Crystal  Symmetry  Theory  Volume per atom [Å^3/atom]
Ge2Sb2Se2S3  Cm  SevenNet-0 (machine-learned potential)  26.6
RbKHgO2  Cmcm  MACE-MPA-0 (machine-learned potential)  24.3
TiRuO4  I4_1md  MACE-MPA-0 (machine-learned potential)  10.8
TiCrCl6  C2  rev-vdW-DF2  23.1
ordered CdSe0.5Te0.5  P3m1  bond-order (force field)  30.7
chromium(III) fluoride  R-3c  DFT (LDA)  10.4
ZrWN2  P-6  PET-OMat-S (machine-learned potential)  12.0
InGaAl2N4  Pm  DFT-PBEsol  11.8